Calculated properties

Compound  Case  Theory  Remark  Transition level above valence band of β-Ga2O3 (+2/0) [eV]
an O vacancy near the interface of amorphous SiO2 on β-Ga2O3(010)  1.5 Å into the amorphous SiO2 from interface 1, at a site bonded to 2 Si  r²SCAN  one site in one model; includes a wider rearrangement of the stack; the same calculation in HSE06 missed its lab check  1.05
O vacancy near the amorphous Al₂O₃/β-Ga₂O₃(2̄01) interface  β-Ga₂O₃ side of interface 1, 3.3 Å deep, site bound to 3 Ga atoms  HISS  one site in one model; the same calculation in HSE06 missed its lab check  3.76